Formula  System  Functional  Remark  Adsorption energy E_ads (negative = exothermic) [eV]
ClF3 on fully dehydroxylated α-quartz SiO2(0001), closed by siloxane bridges  coverage 0.70 × 10¹⁴ cm⁻², molecular state  RPBE-D3//r2SCAN+rVV10  not checked against measurements  -0.25